## HfNi4Si2 [P42/mnm, no. 136]
r2SCAN+SOC results
DOS near E_F (about ±0.4 eV): 0.716 states/eV per atom